Computed values

* HfZrO4 in Pc, La on Hf's site next to N on O's site, polar orthorhombic phase, Hf and Zr in alternate (001) planes, charge +1, spin 1/2, on the O site with 2 Hf and 2 Zr at a mean 2.19 Å, about C1 symmetry, nucleus: Zr with 7 O at 2.00 to 2.38 Å and 1 N at 2.15 Å, 2.15 Å from the atom with the most spin: DD-PBE0 on HSE06 geometries (remark: this charge is never the stable one) C$_{Q}$(⁹¹Zr) 50.6 MHz, site spin magnetisation (Voronoi-cell integration) -0.005 electrons
* zirconium(IV) silicate in No. 141, lanthanum–lanthanum complex ($\mathrm{La_{Zr}}$–$\mathrm{La_{Zr}}$), charge +2, spin 2, about C2 symmetry, nucleus: Zr with 8 O at 2.05 to 2.30 Å, 2.11 Å from the atom with the most spin, mean of 2 alike: DD-PBE0 on HSE06 geometries (remark: the defect's images may have set the spin's place) C$_{Q}$(⁹¹Zr) 20.1 MHz, site spin magnetisation (Voronoi-cell integration) -0.016 electrons